Within HSE06 hybrid DFT, Bi on Al's site in corundum (Al2O3) is found to have a zero-phonon line energy E_ZPL for capture of an electron by the defect with charge +1 of 5.33 eV, a relaxation energy E_rel (electron capture, initial charge +1) of 1.22 eV, an average phonon energy ⟨ħω⟩ for electron trapping at a defect of charge +1 of 92 meV, a lower limit of the Huang-Rhys parameter for electron capture at q = +1 of 13.2, a classical electron capture barrier ΔE_b (initial charge +1) of 3.48 eV and a luminescence peak if a centre of charge +1 captures an electron radiatively of 4.12 eV.

Within r2SCAN+rVV10 with HSE06 band edges, Br_S in 2H-molybdenum disulphide (remark: this method missed its lab check on levels) is found to have a ZPL (h⁺ capture at q = 0) of 1.01 eV, a d_FC (hole capture, initial charge state 0) of 0.12 eV, a mean energy of the phonons coupled to hole capture by a centre of charge 0 of 27 meV, a S (Huang–Rhys, lower bound) for h⁺ capture at q = 0 of 4.5, a classical barrier for nonradiative hole capture in charge state 0 of 1.63 eV and an emission bandwidth at room temperature for hole capture by a center of charge 0 of 0.19 eV.